Im-3m V(110)/F-43m BP(110) interface by r2SCAN+rVV10 with HSE06 band edges (remark: this method failed a lab check: a barrier's change between two metals on one substrate) → electron barrier 1.02 eV, hole barrier 0.93 eV